| Crystal | Symmetry | Method | Result |
|---|---|---|---|
| C$_{14}$H$_{23}$NO$_{2}$ | P$\bar{1}$ | r²SCAN+rVV10 | electron density-of-states effective mass 4.2 m_0; 300 K effective density of conduction-band states N$_{C}$ 2.2e+20 per cm³; energy separation to the next conduction band 0.06 eV; effective mass of a hole (m*$_{h}$) 5.4 m_0; m*$_{DOS}$,h 6.2 m_0; effective valence band density of states (300 K) 3.8e+20 per cm³ |
| MgNiO2 | P4/mmm | HSE06 | calculated minimum direct energy gap 5.03 eV |
| MnNi$_{2}$SbO$_{6}$ | P1 | r²SCAN+U | calculated minimum direct energy gap 1.21 eV; calculated E$_{g}$^SOC 1.08 eV |
| Ga$_{2}$Pt$_{3}$Y | P6/mmm | r2SCAN | unscreened Drude ħω_p 5.90 eV; minimum unscreened ħω_p over polarizations 3.69 eV; energy of the lowest-lying plasmon 14.15 eV; localised surface plasmon Q factor (−ε$_{1}$/ε$_{2}$) for 633 nm light 0.04; total solar absorptance of an opaque surface 39 %; luminous transmittance T$_{lum}$ for a 10 nm thin film 31 % |
| Pt$_{4}$Rh$_{5}$ | I4/mmm | r2SCAN | reflectance at a wavelength of 450 nm 75 %; reflectance at a wavelength of 550 nm 80 %; reflectance at a wavelength of 633 nm 80 %; reflectance at a wavelength of 650 nm 80 % |
| C10H8BrNO2 | P-1 | r²SCAN+rVV10 | first-neighbor distance r(H–N) 1.01 Å; first-neighbor distance r(H–O) 1.01 Å; first-neighbor distance r(C–H) 1.08 Å; first-neighbor distance r(C–O) 1.23 Å; smallest carbon–carbon separation d$_{min}$ 1.37 Å; first-neighbor distance r(C–N) 1.37 Å |
| cesium scandium molybdate | P$\bar{3}$m1 | r²SCAN + spin-orbit coupling | r2SCAN band gap with spin-orbit coupling 4.11 eV |
| SnKH | P2$_{1}$/m | r²SCAN+rVV10 | first-neighbor distance r(Sn–H) 1.81 Å; first-neighbor distance r(K–H) 2.68 Å |